Calculated properties

[GLLB-SC] HgNa2O2 (space group I4/mmm), (001) in-plane biaxial strain of +0.8%: me* = 0.76 m_e
[GGA-PBEsol] ReSr3H7 (space group P63/mmc), uniaxial strain ∥ [0001]: +1.5%: me* = 0.97 m_e